Calculated properties

We ran PBE+SOC on an atomically thin sheet of TaSe2 (tantalum diselenide) (ε_biax = +2.4% in plane) and found that its electronic density of states near the Fermi level (within about 0.2 eV) is 0.773 states/eV per atom.

We ran PBEsol on orthorhombic CoCu3 intermetallic (Cmmm, #65) (+1% uniaxial deformation along [100]) and found that its electronic density of states near the Fermi level (within about 0.2 eV) is 0.689 states/eV per atom, its Fermi-surface average of vF is 3.392 10⁵ m/s, its spin polarization around the Fermi energy is -49.82 %, its highest spin moment of any atom is 1.348 μB, its elastic strain energy is 0.479 meV per atom and its uniaxial stress (tension positive) is 1.792 GPa.